Calculated properties

When a tin dopant on a carbon site in 4H-silicon carbide in P6₃mc, no. 186 (4H polytype, hexagonal (h) C site, charge +1, 1 unpaired electron, no free-carrier scattering, averaged over directions) is calculated with r2SCAN + T-matrix and Boltzmann transport (remark: this method missed its lab check on dopants that give free carriers; the defect's scattering is probably a little low; leaves out scattering by the defect's spin or reorientation; rough, as it's largely extrapolated to long waves; rough, as its electronic state depends on the k-points), the phonon thermal conductivity at 300 K and a defect density of 1 × 10²¹ cm⁻³ is 39.2 W/m-K.

When the reaction Si-O-H* + HfCl4 → Si-O-HfCl3* + HCl (next cycle's ligand exchange; following O-H* + SiCl4 → O-SiCl3* + HCl and then O-SiCl3* + H2O → O-SiCl2(OH)* + HCl and then O-SiCl2(OH)* + H2O → O-SiCl(OH)2* + HCl and then O-SiCl(OH)2* + H2O → O-Si(OH)3* + HCl; the grafted Si is bonded to one O of the surface) on hydroxylated α-cristobalite SiO₂(101) with 4.9 single silanols per nm² (1.63 nm² cell) is calculated with HSE06-D3(BJ)//r2SCAN+rVV10 (remark: r2SCAN+rVV10 missed its lab check on barriers), the forward reaction barrier from the adsorbed state is 0.93 eV, the relative energy of the transition state (zero = separated reactants) is -0.60 eV, the Eb,rev referenced to the adsorbed products is 0.34 eV and the overall activation energy, largest rise from any state to a later one, with desorption included is 0.93 eV.

We ran r²SCAN on a Ga atom (bonded to 5 O; 2.38 Å from the defect) at interstitial H (charge -1; as a hydroxyl; nearest metals Ga at 2.4 Å, Ga at 2.5 Å, Ga at 2.5 Å, Ga at 2.8 Å and In at 2.9 Å) in amorphous In-Ga-O with In:Ga = 1:1 (remark: such values missed their lab check; a learned potential made the glass; it may ionize in a larger cell; metals trap two of the electrons, and in HSE06 such forms are almost never as stable as charge +1; includes a lasting rearrangement of the glass) and found that its gallium-71 quadrupolar coupling C_Q is 16.1 MHz and its asymmetry parameter of the nuclear quadrupole interaction is 0.31.

We ran HSE on P on N's site next to interstitial F in wurtzite GaN in P63mc (charge 0, spin 1/2, about Cs symmetry, nucleus: N with 4 Ga at 1.93 to 1.98 Å, 3.19 Å from the atom with the most spin) (remark: this charge is never the stable one) and found that its isotropic part of the nitrogen-14 hyperfine tensor is 14.5 MHz, its ¹⁴N anisotropic hyperfine constant b (A∥ = a + 2b) is 4.81 MHz, its Voronoi atomic spin population ρ is 0.091 electrons, its local s-channel spin population (PAW-sphere projection) is 0.006 electrons and its spin-up minus spin-down p occupation in the atom's PAW sphere is 0.064 electrons.

When HN(CH₃)₂ adsorbed on the (131) surface of C54-phase TiSi₂ with mixed Si/Ti termination (lattice parameters a < b < c) is calculated with detailed balance with unit sticking on r2SCAN+rVV10//rev-vdW-DF2 (remark: the same calculation in rev-vdW-DF2 missed its lab check on binding energies), the log10 of the desorption rate constant in s⁻¹ at 200 °C is -1.6, the log10 of the desorption rate constant in s⁻¹ at 300 °C is 1.5 and the log10 of the desorption rate constant in s⁻¹ at 400 °C is 3.7.

We ran PBEsol on r2SCAN geometries on the recoil ejection of H from the surface of rearranged amorphous Si₃N₄ with NH₂ and NH groups (kick along the outward normal to the H atom, which has 1 H-N bond to the surface and is outermost, 1.16 nm² cell at 0 K) (remark: not checked against measurements; a learned potential made the glass) and found that its energy to remove a neutral H atom to infinity without relaxation is 5.42 eV.

We ran r2SCAN-D4//ωB97X-D3(BJ) on the gas-phase dissociative electron attachment e⁻ + WCpH → WCp + H⁻ (remark: not checked against measurements; a ground state's spin is unsure; a structure keeps a stray imaginary mode) and found that its reaction threshold energy from thermochemistry at 0 K is 2.81 eV.

When the aqueous oxidation of the Si-Ge bond of SiH2(OH)-GeH3 (a cluster model of SiGe) by H2O2 (3 further explicit waters, etchant at 1 mol/L, multistep oxidation) is calculated with ωB97M-V/C-PCM//B3LYP-D4 (remark: this method missed its lab check; in ωB97M-V/SMD it lies below a neighboring minimum, so is no barrier from that side), the ΔG(separated reactants → TS1) for Si-O formation with 2 H transfers at 25 °C is 85.9 kJ mol⁻¹ and the free energy of the second transition state (2 hydrogen transfers) with respect to the isolated reactants at 25 °C is 83.2 kJ mol⁻¹.